Simulation summary

| formula | case | functional | remark | Bader charge on the attacked B atom [e] | Bader effective charge of the departing C atom [e] |
|---|---|---|---|---|---|
| amorphous SiBCN (hydrogen content 8 at.%, cell composition Si28B24N54C8H10) | reaction B-C + H2O → B-OH + H-C of one molecule with one B-C bond, at one 1.64 Å bond picked for a low transition state and for a low product, with the attacked B bonded to 1 N and 2 C, and the leaving C to 2 B and 2 Si at angles of 91°, 117° and 121° to the bond, before the molecule comes | r2SCAN+rVV10 | the glass is a bond-switching model | 1.93 | -2.56 |